Calculated properties

Calculations on adsorbed SiCl2 on tetragonal WSi2(112) (Si termination, 4.8 N/nm² preadsorbed) (1.24 nm² cell) with rev-vdW-DF2 (remark: this method missed its lab check on clean surfaces; the surface itself rearranges; the layer has a lower arrangement that the search missed) yield an adsorption energy (negative if bound) of -2.17 eV and a change in adsorption energy from the clean surface (positive if weaker) of 0.03 eV.